We ran HSE06+D3(BJ) on Hf$_3$S$_5$Se (Cm) and found that its atomic volume is 22 A^3/atom.
When the Hf-Mo-Ga compound HfMoGa (Imma) is calculated with DFT-PBEsol, the lowest zone-center optical phonon frequency (negative if imaginary) is 103.6 1/cm, the electron-phonon coupling parameter is 0.474 and the conduction-electron mean free path at 300 K is 4.588 nm.
When the Re-Rh compound ReRh$_2$ (Cmcm) ((010) in-plane biaxial strain of +1%) is calculated with DFT-r2SCAN, the atomic volume is 14 A^3/atom.
We ran DFT-PBEsol on Si$_3$GeSn$_2$ (I$\bar{4}$m2) ((001) in-plane biaxial strain of +2%) and found that its E(ε) − E(0) is 6.500 meV per atom and its mean in-plane stress (negative in compression) is 2.036 GPa.
When KO$_8$ (potassium oxide) (I4mm) is calculated with DFT-HSE06, the DOS near E$_F$ (about ±0.2 eV) is 0.395 states/eV per atom.
When PbMnBr$_2$I$_2$ (C2/m) is calculated with HSE06+D3(BJ) (remark: doubtful), the reciprocal of the direction-averaged inverse hole effective mass is 0.535 m₀.
We ran DFT-HSE06 on Mg$_2$CdZn$_2$O$_5$ (magnesium cadmium zinc oxide) (R3m) and found that its CBM effective mass is 0.31 m₀.
We ran HSE12s on Ti6N (P-31m) and found that its DOS near E$_F$ (about ±0.2 eV) is 0.476 states/eV per atom.
When SnGeSi6 (P3m1) is calculated with DFT-HSE06, the atomic volume is 22 A^3/atom.
We ran SOGGA11 on the Hf-Au-Pt-Zn compound HfAuPtZn (F$\bar{4}$3m) and found that its atomic volume is 17 A^3/atom.
We ran DFT-r2SCAN on CaCd$_2$Sb$_2$ (calcium cadmium antimonide) (P$\bar{3}$m1) (under 2 GPa) (remark: doubtful) and found that its ε$_s$ is 21.
When AgLi2LaP2 (P-3m1) is calculated with PET-OMat-S+D3(BJ) (machine-learned potential), the elastic stiffness c44 is 29.43 GPa, the ν$_H$ is 0.360, the polycrystalline longitudinal sound velocity is 4.453 km/s, the transverse acoustic velocity v$_T$ in polycrystalline form is 2.083 km/s and the Debye temperature from elastic wave velocities is 270.1 K.
When the Ba-Ca-Cd compound Ba$_5$Ca$_3$Cd$_2$ (P1) is calculated with DFT-PBEsol, the polycrystalline longitudinal sound velocity is 2.512 km/s, the transverse acoustic velocity v$_T$ in polycrystalline form is 1.430 km/s and the Debye temperature from elastic wave velocities is 135.0 K.
When magnesium telluromolybdate (MgMoTeO$_6$) (P312) is calculated with DFT-PBEsol, the incompressibility is 118 GPa.
When Ti2Cr2CN (Imma) is calculated with DFT-HSE06, the atomic volume is 10 A^3/atom.
When K$_3$Sc$_3$Se$_2$STe$_3$ (Cm) (ε_[100] = -0.8%, uniaxial) is calculated with DFT-PBEsol, the lowest zone-center optical phonon frequency (negative if imaginary) is 80.30 1/cm.
We ran PET-OMat-S (machine-learned potential) on Cu$_4$SnSb$_{10}$ (copper tin antimonide) (R3m) and found that its VRH shear modulus G is 15.82 GPa, its Young's modulus E in the Hill approximation is 40.84 GPa, its elastic stiffness c11 is 58.06 GPa, its elastic stiffness c12 is 22.00 GPa, its elastic stiffness c13 is 18.17 GPa and its elastic stiffness c33 is 60.24 GPa.
When the Ba-Pt-Cu compound Ba$_2$PtCu (Amm2) is calculated with DFT-PBEsol, the lattice parameter along the a axis is 4.521 Å, the unit-cell parameter b is 4.448 Å, the c-axis lattice parameter is 11.55 Å, the density ρ is 7.623 g cm⁻³ and the average distance from each atom to its closest neighbor is 2.893 Å.
We ran DFT-r2SCAN on NaGeCl$_3$ (R3c) ((0001) in-plane biaxial strain of +1.5%) and found that its lowest zone-center optical phonon frequency (negative if imaginary) is 38.50 1/cm, its average high-frequency dielectric constant is 2.657, its directionally averaged long-wavelength refractive index is 1.630 and its Δn (n$_e$ − n$_o$) is -0.036.
We ran DFT-HSE06 on NbP (Cmcm) and found that its atomic volume is 15 A^3/atom.
When Ag2CuAsS4 (I-42m) is calculated with HISS, the theoretical E$_{gap}$ is 1.9 eV.
When Cd$_4$S$_3$Se (I4/mmm) (ε_[100] = -2%, uniaxial) is calculated with r2SCAN-L, the E(ε) − E(0) is 4.279 meV per atom and the stress along the uniaxial loading direction (positive for tension) is -2.307 GPa.
We ran PET-OMAD-S (machine-learned potential) on AuIn4AlTe8 (P-42m) and found that its atomic volume is 33 A^3/atom.
When Cs$_2$NaMoF$_6$ (cesium sodium molybdenum fluoride) (Fm$\bar{3}$m) is calculated with DFT-PBEsol, the magnetic moment is 0.3 μB per atom.
When MgCu2SiSeTe3 (Cm) is calculated with DFT-PBEsol, the CBM effective mass is 0.10 m₀.
When AlB3N4 (P-4m2) is calculated with evGW0@r2SCAN, the theoretical E$_{gap}$ is 5.0 eV.
When the Sc-Ni compound ScNi$_5$ (Cmmm) is calculated with vdW-DF-cx, the DOS near E$_F$ (about ±0.2 eV) is 1.203 states/eV per atom, the spin polarization near the Fermi level is -43.94 % and the maximum site-projected spin moment is 0.242 μ_B.
When tetragonal SrC2 (I4/mmm) is calculated with DFT-r2SCAN, the lattice parameter along the a axis is 4.105 Å, the c-axis lattice parameter is 6.812 Å, the density ρ is 3.231 g cm⁻³, the average distance from each atom to its closest neighbor is 1.763 Å, the shortest Sr–neighbor distance in the first coordination shell is 2.779 Å and the maximum distance from Sr to its first-shell neighbors is 2.969 Å. In the lab, it shows a = 4.1, c = 6.68 Å (C11, CaC2 type) and a density of 3.26 g/cm³ (X-ray density).
We ran DFT (LDA) on HgCd$_5$S$_3$Se$_3$ (P3m1) and found that its heat of formation is -0.5 eV atom⁻¹.
When PInO$_3$ (Cmc2$_1$) is calculated with MACE-MPA-0+D3(BJ) (machine-learned potential), the VRH shear modulus G is 38.09 GPa, the Young's modulus E in the Hill approximation is 97.61 GPa, the highest zone-center phonon frequency of the computed cell is 928.5 1/cm, the ν$_H$ is 0.281, the polycrystalline longitudinal sound velocity is 5.178 km/s and the transverse acoustic velocity v$_T$ in polycrystalline form is 2.856 km/s.
We ran OFR2 on NbTaW$_2$Si$_2$ (niobium tantalum tungsten silicide) (Fmm2) (constrained to the HfTaW$_2$Si$_2$ lattice) and found that its theoretical E$_{gap}$ is 0.0 eV.
When Ti$_3$Ta$_2$NbW$_3$Al$_3$ (Imm2) is calculated with DFT-PBEsol, the incompressibility is 188 GPa.